Computed values

| Formula | Functional | Remark | Adsorption energy relative to the free atom (negative = bound) [eV] |
|---|---|---|---|
| a single Ru adatom on Cu(100) with Ag in a quarter of its top layer | PBEsol | the same calculation in r2SCAN+rVV10 missed its lab check on metal adatoms; the adatom is metastable, as it's lower once it enters or rearranges the surface; the added element's arrangement is assumed | -4.228 |
| isolated Ru adatom on a monolayer of Au grown pseudomorphically on Ru(0001) | PBEsol | the same calculation in r2SCAN+rVV10 missed its lab check on metal adatoms; the added element's arrangement is assumed | -3.161 |
| isolated Cu adatom on W(110) whose top layer contains Ni at a fraction of 1/4 | PBEsol | the same calculation in r2SCAN+rVV10 missed its lab check on metal adatoms; the added element's arrangement is assumed | -4.052 |
| Ti_1 on Mo(100) | r2SCAN+rVV10 | this method missed its lab check on metal adatoms; the slab's magnetism may be an artefact | -5.264 |